DFT results

Within r2SCAN on r2SCAN+rVV10 geometries, γ-InSe (R3m) with As on 2% of the Se sites (3.4×10²⁰ cm⁻³) (bulk layered crystal, periodic array of neutral dopants, site beside 3 In (in its layer's lower half, along z), at the undoped r2SCAN+rVV10 lattice, site symmetry 3m, no spin-orbit coupling) (remark: not checked against measurements; another form is close in energy, and other methods may prefer it) is found to have a dopant scattering potential for holes (rms matrix element times cell volume, between states 0.62 Å⁻¹ apart and 0.27 eV from the band edge) of 240 eV Å³.
InSb (space group F-43m) doped with 9.0×10²⁰ cm⁻³ Ge occupying 6.25% of the Sb sublattice (periodically repeated neutral impurity, at the pure host's r2SCAN+rVV10 lattice constants, SOC not included) was studied in LAK on r2SCAN geometries (remark: not checked against measurements), where its dopant scattering potential for holes (rms matrix element times cell volume, between states 0.68 Å⁻¹ apart and 0.27 eV from the band edge) equals 57 eV Å³.
CdTe (space group F-43m) doped with 2.3×10²⁰ cm⁻³ N occupying 1.56% of the Te sublattice (periodically repeated neutral impurity, at the pure host's r2SCAN+rVV10 lattice constants, SOC not included) was studied in LAK on r2SCAN geometries (remark: not checked against measurements), where its dopant scattering potential for holes (rms matrix element times cell volume, between states 0.42 Å⁻¹ apart and 0.12 eV from the band edge) equals 9 eV Å³.
Zn-doped γ-InSe (space group R3m), 6.25% Zn on the In sublattice, 1.1×10²¹ cm⁻³ (bulk vdW solid, neutral dopant array, site coordinated by 3 Se plus 1 In in the lower half of the layer (z), undoped-host lattice parameters from r2SCAN+rVV10, site point group 3m, SOC off) was studied in TASK on r2SCAN+rVV10 geometries (remark: not checked against measurements; another form is close in energy, and other methods may prefer it), where its dopant scattering potential for holes (rms matrix element times cell volume, between states 0.37 Å⁻¹ apart and 0.61 eV from the band edge) equals 240 eV Å³.
Within HSE06 on r2SCAN geometries, Cd-substituted 4H-SiC (P63mc, 2.78% of C atoms replaced, dopant density 1.3×10²¹ cm⁻³) (ordered array of neutral impurities on hexagonal (h) sites, 4 nearest-neighbor Si, pure host's r2SCAN lattice, local symmetry 3m, spin-orbit coupling neglected) (remark: not checked against measurements; another form is close in energy, and other methods may prefer it) is found to have a dopant scattering potential for holes (rms matrix element times cell volume, between states 0.79 Å⁻¹ apart and 0.27 eV from the band edge) of 70 eV Å³.
Within HSE06 on r2SCAN geometries, 4H-SiC (P63mc) with Mg on 1.56% of the C sites (7.6×10²⁰ cm⁻³) (periodic array of neutral dopants, site beside 4 Si (hexagonal), at the undoped r2SCAN lattice, site symmetry m, no spin-orbit coupling) (remark: not checked against measurements; another form is close in energy, and other methods may prefer it) is found to have a dopant scattering potential for holes (rms matrix element times cell volume, between states 0.59 Å⁻¹ apart and 0.14 eV from the band edge) of 98 eV Å³.
Within r²SCAN, GaSb (F-43m) with Be on 1.56% of the Ga sites (2.7×10²⁰ cm⁻³) (periodic array of neutral dopants, at the undoped r2SCAN+rVV10 lattice, no spin-orbit coupling) (remark: not checked against measurements) is found to have a dopant scattering potential for holes (rms matrix element times cell volume, between states 0.45 Å⁻¹ apart and 0.22 eV from the band edge) of 25 eV Å³.
2H-MoS2 (P63/mmc) with P on 1.56% of the S sites (5.8×10²⁰ cm⁻³) (bulk layered crystal, periodic array of neutral dopants, at the undoped r2SCAN+rVV10 lattice, no spin-orbit coupling) was studied in TASK on r2SCAN+rVV10 geometries (remark: not checked against measurements), where its dopant scattering potential for holes (rms matrix element times cell volume, between states 0.57 Å⁻¹ apart and 0.48 eV from the band edge) equals 120 eV Å³.
Be-substituted Si (Fd-3m, dopant site fraction 3.12%, dopant density 1.5×10²¹ cm⁻³) (periodic charge-neutral doping, pristine r2SCAN lattice constants, SOC not included) was studied in TASK on r2SCAN geometries (remark: not checked against measurements), where its dopant scattering potential for holes (rms matrix element times cell volume, between states 0.82 Å⁻¹ apart and 0.32 eV from the band edge) equals 140 eV Å³.
crystalline BP (F-43m) containing 6.25 Be_B impurities per hundred B sites (2.7×10²¹ cm⁻³) (periodic charge-neutral doping, pristine r2SCAN lattice constants, SOC not included) was studied in LAK on r2SCAN geometries (remark: not checked against measurements), where its dopant scattering potential for holes (rms matrix element times cell volume, between states 0.98 Å⁻¹ apart and 0.48 eV from the band edge) equals 84 eV Å³.
crystalline SiGe (F-43m) containing 6.25 Zn_Si impurities per hundred Si sites (1.5×10²¹ cm⁻³) (ordered alloy phase, periodic dopants in the neutral charge state, undoped r2SCAN lattice vectors, spin-orbit effects omitted) was studied in TASK on r2SCAN geometries (remark: not checked against measurements), where its dopant scattering potential for holes (rms matrix element times cell volume, between states 0.80 Å⁻¹ apart and 0.36 eV from the band edge) equals 190 eV Å³.
Within TASK on r2SCAN geometries, ZnSe (F-43m) with N on 6.25% of the Se sites (1.4×10²¹ cm⁻³) (periodic array of neutral dopants, at the undoped r2SCAN lattice, no spin-orbit coupling) (remark: not checked against measurements) is found to have a dopant scattering potential for holes (rms matrix element times cell volume, between states 0.78 Å⁻¹ apart and 0.21 eV from the band edge) of 2 eV Å³.